Calculated properties

reaction Ti(CH3CH(CH3)O)(CH3C(CH3)O)* → Ti(CH3CH(CH3)O)* + CH3C(CH3)O* on N/Ti-terminated TiN(100) | rev-vdW-DF2 (remark: this method puts whole depositions too far uphill) | surface reaction energy ΔE, each adsorbate in its own cell 2.06 eV
fluorinated silica glass (SiOF) at 7 at.% F (simulated as Si36F8O68), one Cl2 molecule, at one cell's bottleneck, in a ring of 9 Si and 9 O atoms, centred 2.36 Å from the nearest atom of the undisturbed glass, closest contact Cl to O 2.72 Å | transition-state theory on r2SCAN+rVV10 (remark: not checked against measurements; the glass is a bond-switching model; may hold only below about 10^4 Pa; uncertain by an order of magnitude or more; a real film may be far more permeable) | log10 of that cell's dilute-gas permeability in mol/(m s Pa) at 25 °C -32.4
TaBr5 adsorbed on α-cristobalite SiO2(101) with 4.9 single silanols per nm², coverage 0.61 per nm², intact | r2SCAN+rVV10 | net charge of the adsorbed species by Bader partitioning 0.01 e | change in vacuum level on adsorption 0.22 eV
clean ruthenium (0001) surface, (cyclopentadienyl)tris(dimethylamido)hafnium adsorbed on a full inhibitor layer of 1,2,4-triazole (bound by triazole → C2H3N3*; 3.8 per nm²), 1.57 nm² cell | r2SCAN+rVV10 (remark: not checked against measurements) | non-dissociative adsorption energy (negative if bound) -0.98 eV
amorphous InGaZnO4 of low density (5.53 g/cm³), O atom (of a hydroxyl; neighbours Zn at 1.93 Å (which has 4 O), Zn at 1.98 Å (5 O); H at 0.973 Å; 0.97 Å from the defect) at interstitial H (charge -1; as a hydroxyl; nearest metals Zn at 2.4 Å, Zn at 2.6 Å, In at 2.8 Å, Zn at 3.2 Å and In at 3.3 Å) | LAK on r2SCAN geometries (remark: such values missed their lab check; a learned potential made the glass; metals trap two of the electrons, and in HSE06 such forms are almost never as stable as charge +1) | C_Q(¹⁷O) -6.36 MHz | electric field gradient asymmetry parameter 0.61
clean molybdenum (110) surface, reaction HfCl4 → HfCl3* + Cl* at a full inhibitor layer of acetic acid (bound by AcOH → C2H3O* + O* + ½ H2; 3.9 per nm²), less one molecule per cell,, 1.54 nm² cell | optB88-vdW//r2SCAN+rVV10 (remark: not checked against measurements; from a constrained structure, not a true saddle) | apparent barrier (transition state vs. separated reactants) -2.44 eV | E_TS(inhibited) − E_TS(uninhibited), each at its best site 0.32 eV
intermetallic Al2Lu [#227], interstitial N atom | LAK + defect scattering theory (remark: not checked against measurements) | dρ_0/dc (c → 0) 24.2 μΩ cm per at.%
gas-phase ligand exchange SiH3N(CH3)2 + Zn(C2H5)2 → SiH3CH2CH3 + Zn(N(CH3)2)(C2H5) | PW6B95-D3(BJ)//ωB97X-D3(BJ) (remark: not checked against measurements) | reaction enthalpy ΔH_r (298 K) 11.7 kJ/mol